First-principles data

Zr6CN3 [R3] was studied in GGA-PBE (remark: doubtful), where its density of states within about 0.4 eV of the Fermi level equals 0.548 states/eV per atom.

Within PW91, oxygen on the nitrogen site (next to 6 Ti) in Ti3Hf2N5 [I4/mmm, No. 139] (10% O-doped) is found to have a density of states within about 0.4 eV of the Fermi level of 0.383 states/eV per atom.

HfN [P63/mmc] (under -3% of biaxial strain in the (0001) plane) was studied in GGA-PBEsol, where its density of states within about 0.4 eV of the Fermi level equals 0.255 states/eV per atom.

Within GGA-PBEsol, Fe substituting for Ni (next to 1 Ge, 6 Ni and 6 Si) in Ni4GeSi3 [R3] (25% Fe) is found to have a density of states within about 0.4 eV of the Fermi level of 0.378 states/eV per atom.

Within GGA-PBE, the neutral hafnium vacancy in AlB2-type hafnium diboride [P6/mmm, No. 191] (calculated in a cell of 24 atoms) is found to have a density of states within about 0.4 eV of the Fermi level of 0.166 states/eV per atom.

Al4CuPt3 [R3, No. 146] was studied in GGA-PBE (remark: doubtful: the average over energy may be far from the value at the Fermi level itself, and can even change the other way), where its density of states within about 0.4 eV of the Fermi level equals 0.217 states/eV per atom.

Within DFT-LDA, Mo substituting for V in Ti3V2Si3 [P63/mcm] (1 in 8) is found to have a density of states within about 0.4 eV of the Fermi level of 0.686 states/eV per atom.

Within GGA-PBE, SnAu5 [R32, No. 155] (remark: doubtful) is found to have a density of states within about 0.4 eV of the Fermi level of 0.257 states/eV per atom.